Within r2SCAN+D3(BJ), a neutral Ca interstitial in Ca3TlN (Pm-3m) (40-atom cell, from the pure elements) (remark: doubtful) is found to have an energy of formation of 2.05 eV.
Within r2SCAN+SOC, an In1 Pt1 Zn1(110) slab (F-43m, cubic) (10.9 Å film) is found to have a work function Φ of 4.37 eV.
The (010) surface of ScHf5C6 (C2/m) (9.8 Å film) was studied in DFT-r2SCAN, where its average distance from each atom to its closest neighbor equals 2.228 angstrom, its film thickness (nucleus to nucleus) equals 8.138 angstrom and its shortest interatomic distance equals 2.162 angstrom.
Cs3F2Cl (P-3m1) was studied in DFT-r2SCAN (remark: doubtful), where its harmonic average of the effective mass of holes over crystal directions equals 4.280 m0.
Within DFT-r2SCAN, As1 Ni10 P1 V2 (I4/mmm, tetragonal) is found to have an electronic density of states near the Fermi level (within about 0.4 eV) of 0.727 states/eV per atom, a spin polarization near the Fermi level of 47.78 %, a largest local magnetic moment (spin contribution) of 1.217 μB and a mixing energy relative to VNi5As and VNi5P in the P4/mmm structure of 9.269 meV/atom.
Within WC, ordered Ta0.125Nb0.875 (I4/mmm, tetragonal) is found to have an electronic density of states near the Fermi level (within about 0.2 eV) of 1.539 states/eV per atom.
The neutral point defect v(Ag) (12-fold site) in Ag5 Al7 Sr1 (Cm, monoclinic) (26-atom cell) was studied in DFT-PBEsol, where its electronic density of states near the Fermi level (within about 0.4 eV) equals 0.273 states/eV per atom.
Within DFT-HSE06, the point defect Fe(Ir) in Ca3 Ge4 Ir2 (C2/m, monoclinic) (1 in 8) (remark: doubtful) is found to have a net spin magnetic moment per cell of 2.381 μB and a largest local magnetic moment (spin contribution) of 2.664 μB.
Within MS0, the point defect Hg(Ga) (next to 1 Ga and 3 Ir) in Ga3 Ir1 Sc3 (C2/m, monoclinic) (1 in 18) is found to have an electronic density of states near the Fermi level (within about 0.4 eV) of 0.639 states/eV per atom.
ordered WSe0.5Te1.5 (P2/m, monoclinic) was studied in rVV10, where its bulk modulus K equals 43 GPa.
A (11-20) film of Ta2Nb2C3 (about 8 Å thick (on the ordered crystal's own axes), with W for the outermost Ta) was studied in DFT-PBEsol, where its average distance from each atom to its closest neighbor equals 2.083 angstrom, its thickness excluding van der Waals radii equals 6.288 angstrom and its distance from a substituted site to the nearest host atom in the film equals 1.971 angstrom.
Cd3 Se3 Te1 Zn1 (R3m, rhombohedral) was studied in DFT-HSE06, where its calculated largest energy gap near the Fermi level equals 1.495 eV and its calculated ε(lowest unoccupied) − ε(highest occupied) equals 1.495 eV.